Simulation summary

Compound & Space group & System & Functional & Remark & Result \\
\hline
hydroxylated α-Al$_{2}$O$_{3}$(1-102) (4.1 nm⁻² terminal OH, 4.1 nm⁻² bridging OH) & - & etch step *Al + *OH + HCl(g) → *Al-Cl + H2O(g) (HCl turning OH into H2O), 1.22 nm² slab model & r²SCAN+rVV10 & not checked against measurements; no saddle was found & forward barrier from the starting geometry of the path 0.00 eV \\
C on Si's site with added F near the interface of nitrided SiO2 on the polar faces of 4H-SiC & - & 0.7 Å into the 4H-SiC from interface 1, the Si face, (0001), of 4H-SiC against nitrided SiO2 & r2SCAN & one site in one model; one charge is only metastable; the same calculation in HSE06 missed its lab check & +3/+1 CTL referenced to the 4H-SiC VBM -0.76 eV; +2/+1 CTL referenced to the 4H-SiC VBM -2.50 eV \\
Be on Ta's site in amorphous Ru50Ta50 & - & mean over sites & PBEsol on r²SCAN geometries & not checked against measurements; a learned potential made the glass; only 2 sites gave a value & substitutional formation energy referenced to bulk Be and bulk Ta 0.66 eV \\
interstitial O near the interface of SiO$_{2}$ on Si$_{0.75}$Ge$_{0.25}$(001) strained to Si & - & 0.1 Å deep in Si$_{0.75}$Ge$_{0.25}$ from interface 1, bonded to 2 Si in the 0 charge state and to 2 Si in the -2 state & HSE06 & one site in one model; its rebonding leaves an atom further out short of a bond; this method missed its lab check & spacing of the (q/q−1) and (q+1/q) charge transition levels, U_eff = ε(q/q−1) − ε(q+1/q), at q = -1 -2.70 eV \\
amorphous In-Ga-Zn-O (In:Ga:Zn = 3:2:1) & - & O atom (bonded to 3 In and 1 Ga; 3.65 Å from the defect) at an O vacancy (charge 0; the missing O was bonded to 3 In and 1 Ga; nearest metals In at 1.9 Å, In at 2.1 Å, In at 2.4 Å, Ga at 2.4 Å and Ga at 3.7 Å) & r2SCAN & not checked against measurements; a learned potential made the glass; it may ionize in a larger cell; with the core hole its sign may differ & initial-state ΔBE(O 1s) vs. the O mean in the defect-free film 0.11 eV; initial-state O 1s core-level binding energy shift relative to the same atom in the defect-free structure -0.26 eV \\
In-Zn-O in the amorphous phase (In:Zn at. ratio 2:1) & - & O atom (bonded to 4 Zn at 1.92 to 1.99 Å), defect-free, melt-quenched sample 3 & r²SCAN with semicore states & such values missed their lab check; a learned potential made the glass; the sign means little, as η is near 1 & C_Q (e²qQ/h) of ¹⁷O -1.06 MHz \\
wurtzite aluminum nitride & P6$_{3}$mc, no. 186 & tin at the aluminum position ($\mathrm{Sn_{Al}}$), charge 0, spin 1/2, about Cs symmetry, nucleus: N with 4 Al at 1.89 to 1.90 Å, 3.49 Å from the atom with the most spin & PBEsol on HSE06 geometries & this charge is never the stable one & ¹⁴N isotropic hyperfine coupling constant 7.04 MHz; dipolar hyperfine coupling T of ¹⁴N (A∥ = A$_{iso}$ + 2T) 0.39 MHz; ¹⁴N nuclear quadrupole coupling constant -0.05 MHz; Voronoi spin population of the atom 0.012 electrons \\
Ga-Zn-O in the amorphous phase (Ga:Zn at. ratio 1:2) & - & O atom (bonded to 1 Ga and 3 Zn; 3.80 Å from the defect) at interstitial H (charge -1; as a hydroxyl; nearest metals Zn at 2.3 Å, Zn at 2.4 Å, Zn at 2.4 Å, Zn at 2.7 Å and Ga at 2.9 Å) & r2SCAN & not checked against measurements; a learned potential made the glass; it may ionize in a larger cell; metals trap two of the electrons, and in HSE06 such forms are almost never as stable as charge +1; includes a lasting rearrangement of the glass; without the cell's charged background, about 0.2 eV higher per unit of positive charge; with the core hole its sign may differ & initial-state ΔBE(O 1s) vs. the O mean in the defect-free film -0.13 eV; initial-state O 1s core-level binding energy shift relative to the same atom in the defect-free structure -0.17 eV \\
amorphous In-Ga-Zn-O (In:Ga:Zn = 1:4:1) & - & Zn atom (bonded to 4 O; 2.84 Å from the defect) at interstitial H (charge -1; as H on metal; nearest metals In at 1.7 Å, Ga at 2.6 Å, In at 2.7 Å, Ga at 2.8 Å and Zn at 2.8 Å) & r2SCAN & not checked against measurements; a learned potential made the glass; usually not the lowest form at this charge; without the cell's charged background, about 0.2 eV higher per unit of positive charge; with the core hole its sign may differ & initial-state ΔBE(Zn 1s) vs. the Zn mean in the defect-free film -0.20 eV; initial-state Zn 1s core-level binding energy shift relative to the same atom in the defect-free structure -0.15 eV \\
m-zirconium dioxide & - & nitrogen–tantalum defect pair ($\mathrm{N_{O}}$–$\mathrm{Ta_{Zr}}$), charge +1, spin 1/2, on the O site with 3 Zr at a mean 2.09 Å, about C1 symmetry, nucleus: Zr with 6 O at 2.03 to 2.26 Å and 1 N at 2.25 Å, 2.25 Å from the atom with the most spin & r²SCAN on HSE06 geometries & not checked against measurements; this charge is never the stable one & ⁹¹Zr quadrupole coupling constant C$_{Q}$ -25.7 MHz \\
hydroxylated (-111) surface of monoclinic HfO$_{2}$, bearing 2.3 terminal and 2.3 bridging OH groups per square nanometre & - & reaction O-SiH2(NHtBu)* + H2O → O-SiH2(OH)* + tBuNH2 (co-reactant's ligand exchange; following O-H* + SiH2(NHtBu)2 → O-SiH2(NHtBu)* + tBuNH2; the grafted Si is bonded to two O of the surface), lateral cell area of 1.31 nm² & r²SCAN+rVV10 & - & zero-point vibrational energy (ZPVE) correction to the barrier height, measured from the adsorbed state -0.04 eV; ΔZPE of the transition state relative to the separated reactants 0.09 eV; ΔZPE_ads before reaction 0.12 eV \\
surface reaction Ni(CO)$_{3}$_ads → Ni(CO)$_{2}$_ads + CO_ads on NiAl(100), Al termination & - & - & optB88-vdW//rev-vdW-DF2 & this method puts whole depositions too far uphill & reaction energy for separately adsorbed reactants and products -1.47 eV \\
zinc blende SiGe & - & vanadium in an interstitial position, an ordered alloy, charge +2, spin 3/2, about Td symmetry, nucleus: Ge with 4 Si at 2.39 to 2.40 Å, 4.91 Å from the atom with the most spin, mean of 4 alike & PBEsol on HSE06 geometries & - & Voronoi spin population of the atom 0.021 electrons \\
hydroxylated (0001) surface of wurtzite ZnO with 5.6 bridging OH groups per nm² & - & N atom (bonded to H and 2 C, and to Zn of the surface; donating an H bond to O) of intact adsorbed HNMe2, at a coverage of 0.92/nm² & HSE06 ΔSCF on r²SCAN+rVV10 geometries & the slab has an unscreened polarization field; the slab's own field lowers the top's lines by roughly 0.2 eV against the substrate's; a bond of the surface opens & N 1s core-level binding energy (CLBE, from the surface's pre-adsorption vacuum level, aligned to one measured peak) 403.42 eV \\
adsorbate-free In$_{2}$O$_{3}$(111) in the bixbyite structure & - & Cl atom (in Cl3Ti; bonded to Ti; one of 2 alike) of reacted TiCl4 (split into Cl3Ti (on In and O) and Cl (on In)), at a coverage of 0.56/nm² & r²SCAN on r²SCAN+rVV10 geometries & other products may be lower & Bader charge on Cl in the ground state -0.56 e; q$_{Bader}$(Cl) with the core hole (hole charge included) 0.07 e; number of electrons gained by the adsorbate on core-hole formation from Bader analysis, which overestimates the charge transfer 0.29; spread of the Cl 2p3/2 initial-state shifts across like atoms (highest minus lowest) 0.22 eV \\
the gas-phase silylation MoCl5 + Si2Cl6 → Mo(SiCl3)Cl4 + SiCl4 & - & - & ωB97X-D3(BJ) & an atom bridges the metal and another atom in the product & newly formed Mo–Si bond distance in product 1 2.50 angstrom; Mayer bond order of the first product's new molybdenum–silicon bond 0.90; Hirshfeld stockholder charge on the first product's molybdenum atom 0.51 e \\
In-Ga-O in the amorphous phase (In:Ga at. ratio 1:5) & - & In atom (bonded to 6 O; 3.76 Å from the defect) at interstitial H (charge +1; as a hydroxyl; nearest metals Ga at 2.3 Å, Ga at 2.5 Å, In at 2.5 Å, Ga at 2.6 Å and Ga at 3.0 Å) & r2SCAN & not checked against measurements; a learned potential made the glass; without the cell's charged background, about 0.2 eV higher per unit of positive charge; with the core hole its sign may differ & initial-state ΔBE(In 1s) vs. the In mean in the defect-free film -0.11 eV; initial-state In 1s core-level binding energy shift relative to the same atom in the defect-free structure -0.09 eV \\
C-type yttria & - & calcium–zirconium defect pair ($\mathrm{Ca_{Y}}$–$\mathrm{Zr_{Y}}$), charge -1, spin 1/2, on the Y site with 6 O at a mean 2.28 Å and the Y site with 6 O at a mean 2.28 Å, about C1 symmetry, nucleus: Y with 6 O at 2.27 to 2.33 Å, 3.82 Å from the atom with the most spin & r²SCAN on HSE06 geometries & - & Voronoi spin population of the atom 0.102 electrons \\
gaseous Ta(NtBu)F2 & - & name: (tert-butylimido)difluorotantalum & G0W0@ωB97X-D3(BJ)//ωB97X-D3(BJ) & not checked against measurements & binding energy of occupied level 19, counted from the highest, with levels of like energy grouped 26.7 eV; binding energy of occupied level 20, counted from the highest, with levels of like energy grouped 35.5 eV; binding energy of occupied level 21, counted from the highest, with levels of like energy grouped 36.2 eV \\
SiO2 on Si(001) under 1.5% biaxial tension & - & Si atom (bonded to 3 Si at 2.37 to 2.48 Å; 2.1 Å from the defect's centre; 8.6 Å into the Si from the interface) at a Si vacancy (charge +1; spin moment 1 μB; 7.6 Å into the Si from the interface) in a stack & HSE06 ΔSCF & atoms' shifts narrowly missed their lab check; one small model of the interface; the mean of any spin-split line; the frozen core made Si's shifts 12% too large in test molecules & defect-induced shift in the Si 2p binding energy of the same atom 0.58 eV \\
(Dy, F) co-doped rutile TiO$_{2}$ with 1 Dy replacing Ti and 1 F replacing O in 16 formula units & - & space group Cm, lowest-energy configuration sampled, fully relaxed at zero pressure, a ≤ b in the parent rutile frame & r²SCAN+rVV10 & not checked against measurements; the rutile cell can't hold a distortion that may lower it; undoped rutile TiO2 comes out much too soft; includes local shifts around the defects & mean polar displacement Δ_Ti along a 0.029 angstrom; mean Ti polar displacement ⟨u$_{b}$⟩ 0.032 angstrom; c component of the average Ti polar displacement 0.000 angstrom \\
amorphous SiO2 with 4.1 OH per nm² & - & Cl atom (in Cl2Ta; bonded to Ta) of the adsorbed product of the step O-H* + (O)2TaCl3* → (O)3TaCl2* + HCl (earlier: TaCl5 binds at O-H and loses Cl as HCl, then the grafted group loses Cl as HCl to another O-H), coverage 0.69 per nm² & r²SCAN ΔSCF on r²SCAN+rVV10 geometries & not checked against measurements; one small patch, and a learned potential made the glass; the surface is metastable, as it has a lower form; the product may have lower forms & Cl 2p3/2 CLS relative to gas-phase TaCl$_{5}$ (Cl bonded to Ta, averaged over 5 atoms) -0.22 eV; initial-state Cl 2p3/2 core-level shift vs. Cl bonded to Ta in gas-phase TaCl$_{5}$, averaged over 5 such atoms 0.21 eV; final-state effect on the Cl 2p3/2 BE shift, referenced to Cl bonded to Ta in the gas-phase TaCl$_{5}$ molecule (average of 5 such atoms) -0.43 eV \\
HZO (HfZrO$_{4}$) & Pc, no. 7 & aluminum–hydrogen defect pair ($\mathrm{Al_{Zr}}$–$\mathrm{H_{i}}$), total magnetic moment 1 μB for q = -1 and 0 μB for q = -2, metastable configuration at q = -1 & HSE06 & one charge is never the lowest (negative U) & mass-weighted structural difference ΔQ = (Σ m$_{i}$ ΔR_i²)^½ between charge states -1 and -2 5.06 amu^½ Å; ΔR$_{max}$ between charge states -1 and -2 0.55 angstrom \\
excess Li atom in non-crystalline W$_{4}$N & - & geometry-optimized from the largest cavities, site average & r2SCAN & a learned potential made the glass & net Bader charge on Li at the saddle point of the lowest-barrier jump 0.81 e; Bader volume of Li at the transition state of the easiest hop 2.6 Å^3; magnetic moment of Li at the easiest hop's saddle 0 μ_B; distance from Li to its nearest atom at the easiest hop's saddle 1.92 angstrom \\